Simulation summary

GaN with a Mg₀.₇Ba₀.₃O overlayer | DFT (r2SCAN) (remark: a learned potential made the glass) | density of the dielectric: 3.943 g/cc | optical permittivity of the dielectric: 3.156
C54-TiSi₂(311) contact on Si(111) with S_Si at the interface, 0.43×10¹⁴ per cm² | DFT (r2SCAN) (remark: the contact is strongly strained; an idealized interface; this method failed its lab check) | E_seg (from bulk Si): -2.47 eV | impurity segregation energy at the interface with respect to bulk TiSi₂ (C54): -0.65 eV
orthorhombic CaTiO₃ (100)/cubic PbS (110) heterojunction | r2SCAN+rVV10 with HSE06 band edges | VBO (film − the substrate): -3.07 eV
orthorhombic Sb₂S₃ (100)/orthorhombic BaB₂Se₆ (001) heterojunction | r2SCAN+rVV10 with HSE06 band edges | VBO (film − the substrate): 0.25 eV | CBO (film − the substrate): -0.55 eV
rhombohedral PdCoO₂ (01-12) on top of tetragonal CaO₂ (001) | r2SCAN+rVV10 | smallest cross-interface atomic separation: 1.94 Å | dipole potential step across the interface: 0.89 eV
orthorhombic V₃B₄ (001) on top of hexagonal InGaO₃ (11-20) | r2SCAN+rVV10 | smallest cross-interface atomic separation: 1.86 Å | dipole potential step across the interface: 0.43 eV
hexagonal GaN (11-20) covered by cubic NdCd (100) | r2SCAN+rVV10 with HSE06 band edges (remark: this method failed a lab check: a barrier's change between two metals on one substrate; 4f levels left out) | n-type SBH: 1.41 eV | p-type SBH: 1.79 eV
cubic ZrN (100) on top of hexagonal InGaO₃ (10-12) | r2SCAN+rVV10 (remark: this method failed a lab check: work of separation) | work of interfacial separation: 2.74 J m⁻²